First-principles data

Q: What does DFT (r2SCAN) give for VMoSn₃Te₁₀ (space group Cm) (remark: doubtful)?
A: The formation energy from the elements is -0.2 eV per atom.

Q: What does PET-OMat-S (machine-learned potential) give for an ultrathin sheet of PtSeTe (space group P3̄m1) (layer number N = 1) (remark: doubtful: it includes the strain energy of another functional's geometry)?
A: The formation energy from the elements is -0.4 eV per atom.

Task: estimate the DFT (r2SCAN) result for Zn₇S₃TeSe₃ (space group Cm).
Answer: formation energy from the elements -0.8 eV per atom

Task: estimate the DFT (PBEsol) result for Nb₃VN₄ (space group P3m1).
Answer: formation energy from the elements -0.9 eV per atom

Q: What does HSE06+D3(BJ) give for Zr₂VTe₆ (space group C2/m) (remark: doubtful: it includes the strain energy of another functional's geometry)?
A: The formation energy from the elements is -0.8 eV per atom.

Q: What does SevenNet-0 (machine-learned potential) give for Y₅AsSb₄ (space group I4/mmm)?
A: The formation energy from the elements is -1.2 eV per atom.

Q: What does GAM give for InGa₃As₂Sb₂ (space group Cm)?
A: The formation energy from the elements is -0.2 eV per atom.

Task: estimate the DFT (r2SCAN) result for Rb₂MgCrH₆ (space group P3̄m1).
Answer: formation energy from the elements -0.3 eV per atom

Task: estimate the optB88-vdW result for Ca₂MgS₃ (space group Immm).
Answer: formation energy from the elements -2.2 eV per atom

Q: What does PET-OMat-S (machine-learned potential) give for Ga₂AlP₃ (space group C2)?
A: The formation energy from the elements is -0.5 eV per atom.

Task: estimate the DFT (PBEsol) result for Nb₂Fe (space group I4/mcm).
Answer: formation energy from the elements -0.1 eV per atom

Q: What does SevenNet-l3i5 (machine-learned potential) give for NaLiCa₂In₂F₁₂ (space group P3)?
A: The formation energy from the elements is -3.1 eV per atom.

Task: estimate the PET-OMat-S (machine-learned potential) result for Sn₅Si₃Ge₈ (space group Pm).
Answer: formation energy from the elements 0.1 eV per atom

Task: estimate the hybrid DFT (HSE06) result for Pt₂Ni₃Al₅ (space group P4/mmm) (remark: doubtful: it includes the strain energy of another functional's geometry).
Answer: formation energy from the elements -0.9 eV per atom

Task: estimate the LAK result for InAl2P2Sb (space group I-4m2) (remark: doubtful: it includes the strain energy of another functional's geometry).
Answer: formation energy from the elements -0.4 eV per atom

Task: estimate the MACE-MPA-0 (machine-learned potential) result for Nb₄B₂SnAs (space group P6̄m2).
Answer: formation energy from the elements -0.6 eV per atom